First-principles data

Pca2₁ Hf0.5Zr0.5O2 with 3.12% Sr on cation sites, compensated by vacancies on 1.56% of O sites (biaxially strained (0%) (111) film, single Zr16Hf15SrO63 SQS, coherent polarization reversal by exchange of the polar and nonpolar spacer layers) was studied in r2SCAN (remark: not checked against measurements), where its ferroelectric switching barrier equals 56.8 meV per formula unit, its end-point energy difference of the switching path (final minus initial) at fixed dopant arrangement equals 19.0 meV per formula unit and its half of the polarisation reversal 2P_s along the c-axis equals 47.3 μC cm⁻².
Sr and Zr co-doped wurtzite AlN (12.5% and 12.5% of cation sites, respectively) (zero stress, one Al36Sr6Zr6N48 SQS supercell, best unconstrained minimum-energy path found for switching 48 f.u.) was studied in r²SCAN+rVV10 (remark: not checked against measurements), where its ferroelectric switching barrier equals 41.5 meV per formula unit.
wurtzite GaN containing 33.3 at.% gadolinium relative to total cations ((0001) thin film, in-plane biaxial strain -1%, one Ga32Gd16N48 quasirandom supercell, homogeneous ferroelectric switching along the path through the planar h-BN-like configuration) was studied in LDA (remark: not checked against measurements), where its ferroelectric switching barrier equals 387.6 meV per formula unit and its end-point energy difference of the switching path (final minus initial) at fixed dopant arrangement equals 1.7 meV per formula unit.
wurtzite BeO containing 25 at.% magnesium relative to total cations (zero stress, one Be36Mg12O48 SQS supercell, best unconstrained minimum-energy path found for switching 48 f.u.) was studied in r²SCAN+rVV10 (remark: not checked against measurements), where its ferroelectric switching barrier equals 42.9 meV per formula unit.
Ca and Ti co-doped wurtzite Al0.67Sc0.33N (2.08% and 2.08% of cation sites, respectively) (zero pressure, single Al30Sc16TiCaN48 SQS realization, uniform (no nucleation or domain walls) switching through the layered hexagonal structure) was studied in LDA (remark: not checked against measurements), where its ferroelectric switching barrier equals 43.4 meV per formula unit, its end-point energy difference of the switching path (final minus initial) at fixed dopant arrangement equals 9.9 meV per formula unit and its half of the polarisation reversal 2P_s along the c-axis equals 105.3 μC cm⁻².
polar orthorhombic (Pca21) HfO2 with Sc on 9.38% of the cation sites and V on 9.38% of the cation sites (stress-free, one quasi-random Hf26Sc3V3O64 cell, uniform polarization reversal with oxygen crossing the cation planes, through Pbcm) was studied in PBEsol (remark: not checked against measurements), where its ferroelectric switching barrier equals 126.1 meV per formula unit, its end-point energy difference of the switching path (final minus initial) at fixed dopant arrangement equals 1.6 meV per formula unit and its half of the polarisation reversal 2P_s along the c-axis equals 76.6 μC cm⁻².
Within r²SCAN+rVV10, the polar Pca2₁ phase of HfO2 with 12.5 cat.% Ti (film orientation (111), 0% biaxial strain, single quasi-random Hf28Ti4O64 supercell, lowest unconstrained path located for switching 32 formula units) (remark: not checked against measurements; the saddle is unconfirmed) is found to have a ferroelectric switching barrier of 48.1 meV per formula unit.
Within LDA, wurtzite AlN with Ca on 8.33% of the cation sites and Zr on 8.33% of the cation sites ((0001) film at +1% biaxial strain, one quasi-random Al40Ca4Zr4N48 cell, uniform polarization reversal through the layered hexagonal structure) (remark: not checked against measurements) is found to have a ferroelectric switching barrier of 256.8 meV per formula unit, an end-point energy difference of the switching path (final minus initial) at fixed dopant arrangement of 12.2 meV per formula unit and a half of the polarisation reversal 2P_s along the c-axis of 116.3 μC cm⁻².
Within PBEsol, Sc/V co-substituted Pca2₁ ZrO2 (Sc on 9.38% of cation sites, V on 9.38% of cation sites) (fully relaxed, one Zr26Sc3V3O64 SQS, uniform shift-across (SA) switching path through Pbcm, O passing through the cation planes) (remark: not checked against measurements) is found to have a ferroelectric switching barrier of 104.7 meV per formula unit, an end-point energy difference of the switching path (final minus initial) at fixed dopant arrangement of 2.0 meV per formula unit and a half of the polarisation reversal 2P_s along the c-axis of 77.2 μC cm⁻².
Within PBEsol, ferroelectric Pca21-phase ZrO2 with uncompensated V_O (3.12% of O sites) (Zr32O62 supercell of a (001) film at +2% biaxial strain, uniform switching path through Pbcm with oxygen crossing the cation planes) (remark: not checked against measurements) is found to have a ferroelectric switching barrier of 108.1 meV per formula unit, an end-point energy difference of the switching path (final minus initial) at fixed dopant arrangement of 2.3 meV per formula unit and a half of the polarisation reversal 2P_s along the c-axis of 66.0 μC cm⁻².
Within LDA, wurtzite ZnO with Li on 16.7% of the cation sites and Sc on 16.7% of the cation sites (stress-free, one quasi-random Zn32Li8Sc8O48 cell, uniform polarization reversal through the layered hexagonal structure) (remark: not checked against measurements) is found to have a ferroelectric switching barrier of 28.3 meV per formula unit, an end-point energy difference of the switching path (final minus initial) at fixed dopant arrangement of 3.9 meV per formula unit and a half of the polarisation reversal 2P_s along the c-axis of 68.6 μC cm⁻².
Zn and Si co-doped wurtzite Al0.75Sc0.25N (4.17% and 4.17% of cation sites, respectively) (zero stress, one Al32Sc12Si2Zn2N48 SQS supercell, best unconstrained minimum-energy path found for switching 48 f.u.) was studied in r2SCAN (remark: not checked against measurements), where its ferroelectric switching barrier equals 75.2 meV per formula unit.
Within r2SCAN, polar orthorhombic (Pca21) Hf0.25Zr0.75O2 with Mg on 6.25% of the cation sites and compensating vacancies on 3.12% of the O sites (stress-free, one quasi-random Zr23Hf7Mg2O62 cell, uniform polarization reversal with oxygen crossing the cation planes, through Pbcm) (remark: not checked against measurements) is found to have a ferroelectric switching barrier of 156.5 meV per formula unit, an end-point energy difference of the switching path (final minus initial) at fixed dopant arrangement of 16.3 meV per formula unit and a half of the polarisation reversal 2P_s along the c-axis of 69.8 μC cm⁻².
Mg and Ti co-doped wurtzite AlN (16.7% and 16.7% of cation sites, respectively) (film orientation (0001), -2% biaxial strain, single quasi-random Al32Mg8Ti8N48 supercell, lowest unconstrained path located for switching 48 formula units) was studied in r2SCAN (remark: not checked against measurements), where its ferroelectric switching barrier equals 76.4 meV per formula unit.
Zn and Hf co-doped wurtzite AlN (8.33% and 8.33% of cation sites, respectively) ((0001) thin film, in-plane biaxial strain 0%, one Al40Zn4Hf4N48 quasirandom supercell, homogeneous ferroelectric switching along the path through the planar h-BN-like configuration) was studied in HSE06 on r²SCAN+rVV10 geometries (remark: not checked against measurements), where its ferroelectric switching barrier equals 358.6 meV per formula unit.
Within r²SCAN+rVV10, Zn and Zr co-doped wurtzite AlN (8.33% and 8.33% of cation sites, respectively) ((0001) thin film, in-plane biaxial strain +1%, one Al40Zn4Zr4N48 quasirandom supercell, homogeneous ferroelectric switching along the path through the planar h-BN-like configuration) (remark: not checked against measurements) is found to have a ferroelectric switching barrier of 292.0 meV per formula unit, an end-point energy difference of the switching path (final minus initial) at fixed dopant arrangement of -0.3 meV per formula unit and a half of the polarisation reversal 2P_s along the c-axis of 120.0 μC cm⁻².